First-principles data

With r2SCAN meta-GGA, we obtain for the point defect Cr_Si in zircon (ZrSiO4) a distance from the Cr atom to its nearest neighbour, O (charge +2) of 1.63 Å, a displacement of the Cr atom from the lattice site (charge +2) of 0.00 Å, a distance from the Cr atom to its nearest neighbour, O (charge 0) of 1.74 Å, a displacement of the Cr atom from the lattice site (charge 0) of 0.00 Å, a distance from the Cr atom to its nearest neighbour, O (charge -1) of 1.82 Å and a displacement of the Cr atom from the lattice site (charge -1) of 0.00 Å.